Calculated properties

| Formula | Space group | Case | Method | Result |
|---|---|---|---|---|
| YAuAgIn | - | thin (110)-oriented layer, about 10 Å thick, with Cd for the outermost Ag | TASK | density of electronic states g(E) within roughly 0.2 eV on either side of the Fermi level 0.410 states/eV per atom |
| niobium metal | - | thin (001)-oriented layer, about 14 Å thick | LDA | density of electronic states g(E) within roughly 0.2 eV on either side of the Fermi level 1.093 states/eV per atom |
| Sr₇H₁₂Br₂ | P-6, No. 174 | Te at the Br position (23-fold site), 1 in 4 | r2SCAN+rVV10 | net magnetic moment of the simulation cell (spin only) 1 μ_B; highest spin moment of any atom 0.429 μ_B |
| Mg₃RhCu₂In₃ | - | thin (10-10)-oriented layer, about 13 Å thick (on the ordered crystal's own axes), with Cd for the outermost In | r2SCAN | density of electronic states g(E) within roughly 0.2 eV on either side of the Fermi level 0.412 states/eV per atom |